{"compound": "CaRh2Ge2", "space_group": "P4/nmm", "system": "(100) surface, 8.4 Å film", "method": "PBEsol", "surface energy γ [J/m²]": 1.29}